Compound & Case & Method & Remark & Hirshfeld charge on Pt [e] & Hirshfeld charge on H [e] \\
\hline
gaseous PtH⁺ & singlet, cation of: platinum monohydride & ωB97X-D3(BJ) & the ion may have a lower form & 0.91 & 0.09 \\